First-principles data

| compound | space group | system | functional | result |
|---|---|---|---|---|
| CuAgHgSiSeTe3 | P1 | cell parameters taken from NaAgHgSiSeTe3 | DFT-HSE06 | theoretical band gap 0.82 eV |
| Zr2Ti3Ir | R-3m | - | DFT-r2SCAN | enthalpy of formation -0.49 eV/atom |
| Li3AgCl4 | R3m | +2% isotropic strain within the (0001) plane | DFT-r2SCAN | lattice parameter along the a axis 3.991 Å; cell parameter along the c axis 38.89 Å; density 2.511 g/cm^3; mean distance to the closest neighbouring atom 2.389 Å; smallest first-neighbour distance of lithium 2.357 Å; d_max from Li to its first coordination shell 2.419 Å |
| Rh2CuAl | I4/mmm | cell parameters taken from Pt2CuAl | DFT-r2SCAN | D(E) averaged from about 0.2 eV below to about 0.2 eV above EF 0.987 states/eV per atom; mean magnitude of the group velocity on the Fermi surface 3.613 10⁵ m/s |